DFT results

* NbTaCCl2 (R3m, No. 160): r²SCAN+rVV10, for the best-conducting or the mean polarisation ħω at interband Im ε = 1 (best-conducting or mean polarization) 0.76 eV, energy of the lowest-lying plasmon mode for the most conducting or the mean polarization 0.66 eV
* NiLi3H3 (P4/mmm, No. 123): DFT (r2SCAN) cell volume per atom 8.3 A^3/atom
* ZnVO2(PO4) (P1): DFT (r2SCAN) total magnetic moment per atom 0.00 μB per atom
* SnSb2Te4 (R-3m): r²SCAN+rVV10 with independent particles and HSE06's gap, where absorption reaches 1 per μm E(α = 1 μm⁻¹) 0.62 eV
* PbFCl-type strontium chlorofluoride: r²SCAN+D3 heat of formation -3.68 eV per atom
* TaLa2ON3 (I4mm, No. 107): DFT (r2SCAN) static ε_r 75.1
* CuHS (Pnma, No. 62): r²SCAN+D4 ρ 4.19 g cm⁻³, decomposition energy (negative if stable) 21 meV/atom
* ZnBa2Br6 (Fm-3m, No. 225): hybrid DFT (HSE06) theoretical bandgap energy 4.29 eV
* Sc2IrPd (Fm-3m): DFT (r2SCAN) electrical resistivity due to phonon scattering at 300 K in the direction of highest conductivity, calculated with r²SCAN 6.40 μΩ cm, resistivity anisotropy ρ_max/ρ_min (r2SCAN) 1, electrical resistivity due to phonon scattering at 77 K, calculated with Ziman's formula and the r2SCAN functional 1.07 μΩ cm, temperature coefficient of the phonon-limited resistivity at 300 K in r2SCAN 0.36 % per K, electron momentum relaxation time at 300 K (Drude model) 22.5 fs, intraband plasma energy at the r2SCAN level 5.83 eV
* AuSr2H2I (P4mm, No. 99): DFT (r2SCAN) bulk elastic modulus 31 GPa
* BaAs2Te2S2 (P-1, No. 2): r²SCANh theoretical smallest direct gap 0.75 eV, theoretical band gap with SOC 0.70 eV, ρ 4.45 g cm⁻³
* half-Heusler NiMgSb: r²SCAN, from the Fermi surface mean intraband plasma frequency 5.92 eV